First-principles data

r2SCAN+rVV10 run on β-Si3N4(0001) slab with 6.0 NH2 and 6.0 NH surface sites per nm², reaction N-H* + Si3H8 → N-SiH2(SiH3)* + SiH4 (first ligand exchange), periodic cell with a 1.50 nm² cross section finished: computed thin-slab band gap including surface states before the reaction = 3.70 eV, computed thin-slab E_g including surface states after reaction and desorption of any gaseous byproduct = 3.91 eV
HSE06-D3(BJ)//r2SCAN+rVV10 run on clean, OH-free siloxane surface of α-quartz SiO2(0001), reaction SiH(NMe2)3 → SiH(NMe2)2* + NMe2* (dissociative adsorption), periodic cell with a 1.44 nm² cross section (remark: one edge is a state of the slab's back) finished: computed thin-slab band gap including surface states before the reaction = 7.71 eV, energy of the slab's highest occupied state with respect to vacuum prior to reaction = -9.72 eV, lowest unoccupied orbital energy of the unreacted slab on the vacuum scale = -2.01 eV, computed transition-state bandgap of the thin slab with surface states included = 4.39 eV
r2SCAN+rVV10 run on bare β-Ga2O3(010), etch step *GaBr2 + HBr(g) → *GaBr2-Br + H (on 1 O) (HBr splitting its H-Br bond; once the site has reacted with 2 HBr), 1.37 nm² cell (remark: the surface is metastable, as it has a lower form) finished: computed band gap of the thin slab before the reaction step, including surface states = 1.90 eV
HSE06-D3(BJ)//r2SCAN+rVV10 run on chlorine-passivated Si0.5Ge0.5(100)-2×1 surface with a single Cl bonded to every dimer atom, etch step (*Ge)GeCl3 + H(g) → *Ge• + GeHCl3(g) (H• breaking the last Ge-Ge back bond; once the site has reacted with 2 Cl2), at a site with one Ge that starts bonded to Cl at 2.17, Cl at 2.17, Cl at 2.19 and Ge at 2.57 Å, whose 2.57 Å bond breaks, 1.22 nm² cell (remark: includes the strain of a crowded layer; its k-points omit Γ, so the gap may be too wide; one random arrangement of the alloy) finished: computed band gap of the thin slab before the reaction step, including surface states = 2.02 eV, energy of the highest occupied state of the initial slab, referenced to vacuum = -6.86 eV, slab conduction band minimum (CBM) including surface states, relative to vacuum, before reaction = -4.83 eV, computed transition-state bandgap of the thin slab with surface states = 1.90 eV
HSE06-D3(BJ)//r2SCAN+rVV10 run on Si(001)-2×1 whose top layer is P, clean, neutral Sb atom on Si's site, periodic cell with a 2.36 nm² cross section (remark: a carrier lies partly on the slab's underside; its electronic state is in doubt; its k-points omit Γ, so the gap may be too wide) finished: computed gap of the thin slab with its surface states (with Sb in the third atomic layer (between the dimer rows)) = 0.15 eV, highest occupied level of the slab (with Sb in the third atomic layer (between the dimer rows), relative to vacuum) = -4.65 eV, lowest unoccupied level of the slab (with Sb in the third atomic layer (between the dimer rows), relative to vacuum) = -4.50 eV, computed gap of the thin slab with its surface states (with Sb in the fourth atomic layer (under a dimer row)) = 0.12 eV, highest occupied level of the slab (with Sb in the fourth atomic layer (under a dimer row), relative to vacuum) = -4.63 eV, lowest unoccupied level of the slab (with Sb in the fourth atomic layer (under a dimer row), relative to vacuum) = -4.51 eV
HSE06-D3(BJ)//r2SCAN+rVV10 run on amorphous Si2N2O with surface concentrations [NH2] = 1.7 nm⁻², [OH] = 3.4 nm⁻² and [NH] = 3.4 nm⁻², etch step (*N)(*O)2SiF + H2O(g) → (*O)2SiF(OH) + *NH (H2O breaking the Si-N back bond), reacting Si with initial Si–F 1.59 Å, Si–O 1.62 and 1.62 Å and Si–N 1.70 Å, 1.70 Å bond cleaved, 1.18 nm² supercell (remark: one patch of a glass that a learned potential made; one site of one small amorphous model; the surface is metastable, as it has a lower form) finished: computed band gap of the thin slab before the reaction step, including surface states = 5.28 eV, energy of the highest occupied state of the initial slab, referenced to vacuum = -6.67 eV, slab conduction band minimum (CBM) including surface states, relative to vacuum, before reaction = -1.39 eV
r2SCAN+rVV10 run on slab of Ge(111) whose top-layer atoms are each capped with one H, etch step (*Ge)3Ge(OH) + H2O(g) → (*Ge)2Ge(OH)2 + *GeH (H2O breaking the Ge-Ge back bond), periodic slab with a lateral area of 1.25 nm² (remark: its k-points omit Γ, so the gap may be too wide) finished: computed band gap of the thin slab before the reaction step, including surface states = 1.48 eV, computed transition-state bandgap of the thin slab with surface states = 1.43 eV, computed E_gap (thin slab, incl. surface states, products adsorbed) = 1.55 eV
HSE06-D3(BJ)//r2SCAN+rVV10 run on clean (110) facet of In0.5Ga0.5As, etch step *AsH + HCl(g) → Cl (on 1 In) + *AsH-H (HCl splitting its H-Cl bond; once the site has reacted with 1 HCl), periodic slab with a lateral area of 1.46 nm² (remark: its k-points omit Γ, so the gap may be too wide; the alloy is an ordered stand-in) finished: computed band gap of the thin slab before the reaction step, including surface states = 2.01 eV, energy of the highest occupied state of the initial slab, referenced to vacuum = -5.77 eV, slab conduction band minimum (CBM) including surface states, relative to vacuum, before reaction = -3.77 eV, computed transition-state bandgap of the thin slab with surface states = 2.01 eV, computed E_gap (thin slab, incl. surface states, products adsorbed) = 2.04 eV
HSE06-D3(BJ)//r2SCAN+rVV10 run on slab of Si(110) whose top-layer atoms are each capped with one H, etch step (*Si)(*SiH)2SiF + F(g) → (*SiH)2SiF2 + *Si• (F• breaking the Si-Si back bond), periodic slab with a lateral area of 1.25 nm² (remark: its k-points omit Γ, so the gap may be too wide) finished: computed band gap of the thin slab before the reaction step, including surface states = 2.51 eV, energy of the highest occupied state of the initial slab, referenced to vacuum = -5.70 eV, slab conduction band minimum (CBM) including surface states, relative to vacuum, before reaction = -3.18 eV, computed E_gap (thin slab, incl. surface states, products adsorbed) = 1.49 eV
HSE06-D3(BJ)//r2SCAN+rVV10 run on hydroxylated hexagonal La2O3(0001), with 10.0 OH per nm², etch step *La + *OH + HCl(g) → *La-Cl + H2O(g) (HCl turning OH into H2O), periodic slab with a lateral area of 1.20 nm² (remark: the surface has many forms, and lower ones may exist; the surface is metastable, as it has a lower form) finished: computed band gap of the thin slab before the reaction step, including surface states = 4.35 eV, energy of the highest occupied state of the initial slab, referenced to vacuum = -5.24 eV, slab conduction band minimum (CBM) including surface states, relative to vacuum, before reaction = -0.89 eV, computed E_g (thin slab with surface states, after the step, any gaseous product desorbed) = 4.55 eV, highest occupied energy level of the slab relative to vacuum after the reaction step and removal of any gaseous product = -5.50 eV, vacuum-referenced energy of the slab's lowest unoccupied state after reaction and desorption of any volatile product = -0.96 eV